gaseous Ta(CH2Ph)Cl4, name: (benzyl)tetrachlorotantalum by r2SCAN-D4//ωB97X-D3(BJ) (remark: not checked against measurements) → IP_vert 8.62 eV, adiabatic ionisation energy 7.97 eV, vertical EA 1.80 eV, EA_adiab 2.08 eV, anion VDE 2.26 eV